1. amorphous oxide with a metal composition of In:Ga:Zn = 2:1:3, O atom (bonded to 1 In, 2 Ga and 1 Zn; 3.25 Å from the defect) at interstitial H (charge +1; as a hydroxyl; nearest metals In at 2.5 Å, In at 2.6 Å, Ga at 2.6 Å, Zn at 2.7 Å and In at 2.7 Å): LAK on r2SCAN geometries (remark: such values missed their lab check; a learned potential made the glass) quadrupole coupling C_Q of ¹⁷O -2.39 MHz
2. amorphous oxide with a metal composition of In:Ga:Zn = 5:1:3, O atom (bonded to 1 In, 1 Ga and 2 Zn at 1.90 to 2.17 Å), pristine, quenched model 6: HSE06 on r2SCAN geometries (remark: such values missed their lab check; a learned potential made the glass) quadrupole coupling C_Q of ¹⁷O 2.97 MHz
3. GaN in the flat-layer P6_3/mmc-type hexagonal structure (planarity imposed), with Zn on 16.7% and Ge on 16.7% of cation sites, σ = 0, single SQS configuration, Ga₃₂Zn₈Ge₈N₄₈: HSE06 on r2SCAN+rVV10 geometries (remark: not checked against measurements) highest filled level relative to the wurtzite phase's (aligned at the anions) 0.05 eV, lowest empty level relative to the wurtzite phase's (aligned at the anions) -0.09 eV
4. N1 Ti2 (P4₂/mnm), Nbᵢ migration: optB86b-vdW on r2SCAN geometries (remark: not checked against measurements) migration barrier (along [1-10]) 1.05 eV, migration barrier (in all three dimensions) 1.21 eV, solution energy at the highest saddle (against bulk Nb) 6.27 eV, energy of the true interstitial above the lowest form, where it takes a host atom's site 0.55 eV, migration barrier as a true interstitial, never resting on a host atom's site 0.67 eV
5. splitting of Al(CH₃)₃Cl* into co-products Al(CH₃)₂Cl* and CH₃* on the (321) face of molybdenum: rev-vdW-DF2 (remark: this method puts whole depositions too far uphill) reaction energy (each species adsorbed separately) -1.40 eV
6. amorphous indium-zinc oxide (5:1 In:Zn), In atom (bonded to 5 O; 3.22 Å from the defect) at an O vacancy holding one H (charge +1; as H on metal; the missing O was bonded to 2 In and 1 Zn; nearest metals Zn at 1.9 Å, In at 2.2 Å, In at 2.5 Å, Zn at 3.2 Å and In at 3.2 Å): HSE06 on r2SCAN geometries (remark: such values missed their lab check, which had only other elements; a learned potential made the glass) quadrupole coupling C_Q of ¹¹⁵In 308 MHz
7. Si vacancy with added 3 H near the interface of HfO2/SiO2 on Si(001), interface 1 (SiO₂ on the upper Si(001) face), 3.0 Å into the Si: r²SCAN (remark: one site in one model; a nearby site is lower; a lower state of another sort isn't counted; not checked against measurements) passivation reaction energy (negative if exothermic) exchanging atoms with H2 molecules (Fermi level at mid-gap of Si) -2.43 eV
8. Si–Si cleavage step in silicon wet etching by aqueous HF₂⁻ with NH₄⁺ (cluster model SiF₃-SiH₃), associative reaction path, 1 M etchant as a preformed complex, 3 added explicit waters: ωB97M-V/SMD//B3LYP-D4 (remark: this method missed its lab check) gas-phase electronic part of the Gibbs energy barrier at 25 °C 164.2 kJ/mol, continuum solvation part of the Gibbs energy barrier at 25 °C -112.7 kJ/mol, zero-point part of the Gibbs energy barrier at 25 °C 0.7 kJ/mol, thermal enthalpy part of the Gibbs energy barrier at 25 °C -3.2 kJ/mol, entropic (-TΔS) part of the Gibbs energy barrier at 25 °C 8.9 kJ/mol